First-principles data

ScV2MoC3H (C2/m) by r²SCAN => shear modulus of elasticity 125 GPa, elastic modulus 306 GPa